A (210)-oriented surface of Ge1 P1 Ru2 in P2_1/c was studied in DFT (r2SCAN), where its work function equals 4.75 eV.
A (311)-oriented surface of cubic Laves phase ZrFe2 was studied in DFT (r2SCAN), where its work function equals 3.86 eV.